DFT-HSE06 run on In5Sn2 [C2/m] (remark: doubtful) finished: density of states within about 0.2 eV of the Fermi level = 0.393 states/eV per atom
DFT-PBEsol run on Zr3Au3Cu2 [P-62m] finished: lowest optical phonon at the zone centre (negative if imaginary) = 74.40 cm⁻¹